Computed values

Al7PAs6 (R3) was studied in PBE0, where its computed E_gap equals 2.83 eV.